Zr3Nb2Ge3B (Cmc21) | r2SCAN | average volume per atom: 17 Å3/atom
KCeNi2P2 (P-3m1, No. 164) | PBEsol | ρ_ph(300 K) along the most conductive axis: 16.69 micro-ohm cm | resistivity anisotropy ρ_max/ρ_min: 78.84 | phonon-limited electrical resistivity at 77 K from the Ziman formula: 3.59 micro-ohm cm | temperature coefficient of the phonon-limited resistivity at room temperature: 0.38 % per K | Drude transport lifetime τ_tr at room temperature: 30.0 fs | plasma frequency (PBEsol): 2.56 eV
AuScS2 (R-3m), temperature: 300 | Boltzmann equation in PET-MAD, on a structure that the potential relaxed and DFT didn't | off-diagonal share of the lattice thermal conductivity at room temperature in an MLIP-based BTE calculation: 1 % | four-phonon scattering fraction for heat-carrying phonons at room temperature (BTE, MLIP): 12 % | phonon MFP at 50% of cumulative κ_L at room temperature from the Boltzmann transport equation with an MLIP: 36.9 nm
AlAsO3 (R-3) | r2SCAN+rVV10 | net spin moment: 0.0 Bohr magnetons per atom